With DFT (r2SCAN), we obtain for Ni solute at the (10-13)[1-210] STGB in hcp Ru (1.5 solute atoms per nm²) (remark: this method missed its lab check) a segregation energy from its most stable site in bulk Ru (negative if bound) (most stable site) of -0.45 eV.